Within r2SCAN meta-GGA, Ba2La(CO3)3F (P21/m) is found to have a vibrational free energy (50 K) of 92 meV/atom, a vibrational free energy (100 K) of 90 meV/atom, a vibrational free energy (200 K) of 79 meV/atom, a vibrational free energy (298 K) of 60 meV/atom, a vibrational free energy (600 K) of -29 meV/atom and a vibrational free energy (1000 K) of -197 meV/atom.
Within r2SCAN meta-GGA, tetragonal K2ScSi4O10F (I4/m) is found to have a vibrational free energy (50 K) of 85 meV/atom, a vibrational free energy (100 K) of 84 meV/atom, a vibrational free energy (200 K) of 75 meV/atom, a vibrational free energy (298 K) of 59 meV/atom, a vibrational free energy (600 K) of -21 meV/atom and a vibrational free energy (1000 K) of -179 meV/atom.
Within r2SCAN meta-GGA, Sr2Ir(OH)8 (P21/c) is found to have a vibrational free energy (50 K) of 167 meV/atom, a vibrational free energy (100 K) of 165 meV/atom, a vibrational free energy (200 K) of 158 meV/atom, a vibrational free energy (298 K) of 145 meV/atom, a vibrational free energy (600 K) of 78 meV/atom and a vibrational free energy (1000 K) of -55 meV/atom.
orthorhombic BaMgF4 (Cmc21) was studied in r2SCAN meta-GGA, where its vibrational free energy (50 K) equals 46 meV/atom, its vibrational free energy (100 K) equals 44 meV/atom, its vibrational free energy (200 K) equals 30 meV/atom, its vibrational free energy (298 K) equals 8 meV/atom, its vibrational free energy (600 K) equals -102 meV/atom and its vibrational free energy (1000 K) equals -306 meV/atom.
Within r2SCAN meta-GGA, μ-Ta7Co6 is found to have a vibrational free energy (50 K) of 30 meV/atom, a vibrational free energy (100 K) of 27 meV/atom, a vibrational free energy (200 K) of 8 meV/atom, a vibrational free energy (298 K) of -21 meV/atom, a vibrational free energy (600 K) of -155 meV/atom and a vibrational free energy (1000 K) of -392 meV/atom.
Within r2SCAN meta-GGA, triclinic Sr2RhIrO8 (P-1) is found to have a vibrational free energy (50 K) of 64 meV/atom, a vibrational free energy (100 K) of 62 meV/atom, a vibrational free energy (200 K) of 51 meV/atom, a vibrational free energy (298 K) of 33 meV/atom, a vibrational free energy (600 K) of -59 meV/atom and a vibrational free energy (1000 K) of -237 meV/atom.
Within r2SCAN meta-GGA, trigonal ordered Mg0.125Zn0.875O (P3m1) is found to have a vibrational free energy (50 K) of 61 meV/atom, a vibrational free energy (100 K) of 59 meV/atom, a vibrational free energy (200 K) of 49 meV/atom, a vibrational free energy (298 K) of 31 meV/atom, a vibrational free energy (600 K) of -61 meV/atom and a vibrational free energy (1000 K) of -240 meV/atom.
tetragonal Ba2YWO6 (P42/m) was studied in r²SCAN+U, where its vibrational free energy (50 K) equals 52 meV/atom, its vibrational free energy (100 K) equals 49 meV/atom, its vibrational free energy (200 K) equals 35 meV/atom, its vibrational free energy (298 K) equals 12 meV/atom, its vibrational free energy (600 K) equals -97 meV/atom and its vibrational free energy (1000 K) equals -298 meV/atom.
Within r²SCAN+U, cubic Ba2CoTeO6 (Fm-3m) is found to have a vibrational free energy (50 K) of 56 meV/atom, a vibrational free energy (100 K) of 54 meV/atom, a vibrational free energy (200 K) of 42 meV/atom, a vibrational free energy (298 K) of 22 meV/atom, a vibrational free energy (600 K) of -77 meV/atom and a vibrational free energy (1000 K) of -265 meV/atom.
monoclinic LaSe2 (P21/c) was studied in r²SCAN+rVV10, where its vibrational free energy (50 K) equals 22 meV/atom, its vibrational free energy (100 K) equals 17 meV/atom, its vibrational free energy (200 K) equals -7 meV/atom, its vibrational free energy (298 K) equals -43 meV/atom, its vibrational free energy (600 K) equals -197 meV/atom and its vibrational free energy (1000 K) equals -460 meV/atom.
Within r2SCAN meta-GGA, tetragonal HfV2Ga4 (I4/mmm) is found to have a vibrational free energy (50 K) of 34 meV/atom, a vibrational free energy (100 K) of 31 meV/atom, a vibrational free energy (200 K) of 15 meV/atom, a vibrational free energy (298 K) of -12 meV/atom, a vibrational free energy (600 K) of -138 meV/atom and a vibrational free energy (1000 K) of -363 meV/atom.
orthorhombic LaNiIn4 (Cmcm) was studied in r2SCAN meta-GGA, where its vibrational free energy (50 K) equals 20 meV/atom, its vibrational free energy (100 K) equals 13 meV/atom, its vibrational free energy (200 K) equals -14 meV/atom, its vibrational free energy (298 K) equals -54 meV/atom, its vibrational free energy (600 K) equals -218 meV/atom and its vibrational free energy (1000 K) equals -496 meV/atom.
Within r2SCAN meta-GGA, tetragonal AgBiW2O8 (I-4) is found to have a vibrational free energy (50 K) of 62 meV/atom, a vibrational free energy (100 K) of 58 meV/atom, a vibrational free energy (200 K) of 43 meV/atom, a vibrational free energy (298 K) of 20 meV/atom, a vibrational free energy (600 K) of -88 meV/atom and a vibrational free energy (1000 K) of -285 meV/atom.
Within r2SCAN meta-GGA, orthorhombic AgCuSe (Cmcm) is found to have a vibrational free energy (50 K) of 19 meV/atom, a vibrational free energy (100 K) of 10 meV/atom, a vibrational free energy (200 K) of -22 meV/atom, a vibrational free energy (298 K) of -66 meV/atom, a vibrational free energy (600 K) of -242 meV/atom and a vibrational free energy (1000 K) of -537 meV/atom.
MgZrNi2Sb2 (I-42d) was studied in r2SCAN meta-GGA, where its vibrational free energy (50 K) equals 33 meV/atom, its vibrational free energy (100 K) equals 30 meV/atom, its vibrational free energy (200 K) equals 14 meV/atom, its vibrational free energy (298 K) equals -13 meV/atom, its vibrational free energy (600 K) equals -138 meV/atom and its vibrational free energy (1000 K) equals -363 meV/atom.
Within r2SCAN meta-GGA, rutile SnO2 (P42/mnm) is found to have a vibrational free energy (50 K) of 72 meV/atom, a vibrational free energy (100 K) of 70 meV/atom, a vibrational free energy (200 K) of 63 meV/atom, a vibrational free energy (298 K) of 48 meV/atom, a vibrational free energy (600 K) of -32 meV/atom and a vibrational free energy (1000 K) of -192 meV/atom.